Formula; Case; Functional; Mean Born effective charge of La [e]; Mean Born effective charge of Hf [e]; Mean Born effective charge of O [e]
HfO₂:La (6.25 cat%) in the monoclinic P21/c phase with compensating V_O on 1.56% of sites; polar-phase (001) in-plane lattice, ε∥ = +1%, this phase in its lowest-energy epitaxial orientation, single quasirandom Hf₃₀La₂O₆₃ supercell; r²SCAN+rVV10; 4.29; 5.11; -2.57